At the DFT-r2SCAN level, Mn2Pd3Ag5Au [#8] shows a net moment of 0.83 μB per atom.
According to PET-OMat-S (machine-learned potential), Sc5HfN6 [C2/m] has a volume of 11.5 Å³ per atom.
At the PET-MAD-S 1.6+D3(BJ) (machine-learned potential) level, the (100) surface of In3NP2 [Imm2] (7.9 Å film) shows a surface energy of 0.89 J/m².
According to DFT-r2SCAN, La3Ag2Al7 [R-3m] has a calculated band gap of 0.00 eV.
According to DFT-PBEsol, NaAuC2 [#187] has a lattice constant a of 4.391 Å, a density of 4.687 g/cm³, a mean distance to the nearest neighbour of 1.768 Å and a mean distance from Na to its 6 nearest neighbours of 2.611 Å.
At the DFT-r2SCAN level, Cs2IrCl4IBr [#107] shows a volume of 32.5 Å³ per atom.
According to DFT-HSE06, a substitutional fluorine impurity at the nitrogen site (next to 3 Mo and 3 V) in TiVMo2N4 [#187] (substitution level 1/16) has a density of states within about 0.4 eV of the Fermi level of 0.305 states/eV per atom.
According to HISS, a (100)-oriented surface of KNaSmNbO5 [#129] (film thickness 5.6 Å) (remark: doubtful: it includes the strain energy of another functional's geometry) has a surface energy of 0.22 J/m².